Computed values

| Crystal | Space group | Theory | Result |
|---|---|---|---|
| EuAuBi | P63/mmc | HSE06 | mean density of states in a window of roughly ±0.2 eV centred on E$_F$ 0.054 states/eV per atom; spin polarisation in the vicinity of the Fermi level 68.58 %; highest spin moment of any atom 6.721 Bohr magnetons |
| La3Cd2Sn2 | Immm | PBEsol | mean density of states in a window of roughly ±0.2 eV centred on E$_F$ 1.017 states/eV per atom |
| VFeGaC | No. 186 | r2SCAN+rVV10 | mean density of states in a window of roughly ±0.2 eV centred on E$_F$ 0.350 states/eV per atom; spin polarisation in the vicinity of the Fermi level -67.07 %; highest spin moment of any atom 1.961 Bohr magnetons |
| IrCu$_3$ | No. 12 | rVV10 | mean density of states in a window of roughly ±0.2 eV centred on E$_F$ 0.684 states/eV per atom; avg. Fermi velocity v$_F$ 3.750 10⁵ m/s |